First-principles data

According to DFT-PBEsol, a (112̄0) slab of rhombohedral Se₂Y₃ [R3̄m] (7.8 Å thick) has a surface energy of 1.05 J/m2.
According to DFT-PBEsol, a (0 1 0) slab of monoclinic AtC₂Ca₂ [C2/c] (8.5 Å thick) has a surface energy of 0.69 J/m2.
At the DFT-PBEsol level, a (1 0 1) slab of tetragonal ordered NbW₀.₂Mo₀.₈ [P4/mmm] (6.3 Å thick) shows a surface energy of 3.39 J/m2.
According to DFT-PBEsol, a (1 0 0) slab of orthorhombic NbRh₅ [Cmmm] (5.7 Å thick) has a surface energy of 2.99 J/m2.
At the PET-MAD-S 1.6 (machine-learned potential) level, a (0 1 0) slab of orthorhombic Al₂CuMgPd₂Y₃ [Amm2] (18.5 Å thick) shows a surface energy of 1.53 J/m2.
At the MACE-MPA-0 (machine-learned potential) level, the (001) surface of LiMnF4 [P21/c] (13.1 Å film) shows a surface energy of 0.39 J/m2.
According to DFT-r2SCAN, a (1 0 0) slab of tetragonal Ge₂LuMn₂ [I4/mmm] (5.8 Å thick) (remark: doubtful) has a surface energy of 1.56 J/m2.
At the DFT-r2SCAN level, the (11-20) surface of Tl2CrF6 [P-3m1] (8.7 Å film) shows a surface energy of 0.17 J/m2.
At the PET-MAD-S 1.6 (machine-learned potential) level, a (0 1 0) slab of orthorhombic Ag₃BrI₂ [Imm2] (13.5 Å thick) shows a surface energy of 0.09 J/m2.
At the DFT-PBEsol level, the (100) surface of Cu8Ge [I4/mmm] (11.4 Å film) shows a surface energy of 1.73 J/m2.
According to SG4, a (1 0 0) slab of orthorhombic Ba₃CaSr₂ [Cmmm] (16.6 Å thick) (remark: doubtful: it includes the strain energy of another functional's geometry) has a surface energy of 0.38 J/m2.
At the DFT-HSE06 level, a (1 0 0) slab of tetragonal CuPtW [P4/nmm] (5.5 Å thick) (remark: doubtful: it includes the strain energy of another functional's geometry) shows a surface energy of 2.36 J/m2.
According to PET-OMAD-S (machine-learned potential), a (1 0 0) slab of orthorhombic Pt₅Sn [Cmmm] (10.0 Å thick) has a surface energy of 1.75 J/m2.
According to DFT-PBEsol, a (0 1 0) slab of orthorhombic Ag₂Al₄Cu [Imm2] (9.6 Å thick) has a surface energy of 1.17 J/m2.
At the optB88-vdW level, the (100) surface of Zr2PtGe2 [P4/mbm] (6.5 Å film) (remark: doubtful: it includes the strain energy of another functional's geometry) shows a surface energy of 1.51 J/m2.
At the r2SCAN+SOC level, a (112̄0) slab of rhombohedral CuIrS₂ [R3̄m] (7.1 Å thick) shows a surface energy of 1.03 J/m2.
At the DFT (LDA) level, a (1 0 0) slab of tetragonal Ge₂ScY₂ [P4/mbm] (7.3 Å thick) (remark: doubtful: it includes the strain energy of another functional's geometry) shows a surface energy of 1.74 J/m2.
At the DFT-PBEsol level, the (110) surface of HgPb2Br4 [C2/m] (4.2 Å film) shows a surface energy of 0.12 J/m2.
At the PET-OMat-S (machine-learned potential) level, a (1 1 0) slab of tetragonal CoPdTiZr [P4mm] (8.3 Å thick) shows a surface energy of 1.44 J/m2.
According to PET-OMat-S (machine-learned potential), a (1 0 0) slab of orthorhombic Al₂Ti [Pmmn] (4.6 Å thick) has a surface energy of 1.39 J/m2.
According to DFT-PBEsol, a (1 0 0) slab of orthorhombic MgS₂TeZn₂ [Imm2] (4.0 Å thick) has a surface energy of 0.32 J/m2.
According to DFT-r2SCAN, a (112̄0) slab of hexagonal AlMnPt [P6₃/mmc] (4.3 Å thick) (remark: doubtful: it includes the strain energy of another functional's geometry) has a surface energy of 1.67 J/m2.
At the DFT-PBEsol level, the (11-20) surface of MgAlB4 [P6/mmm] (6.1 Å film) shows a surface energy of 2.68 J/m2.
At the MACE-MPA-0 (machine-learned potential) level, a (1 1 0) slab of cubic MnTiW₂ [F4̄3m] (10.8 Å thick) shows a surface energy of 2.66 J/m2.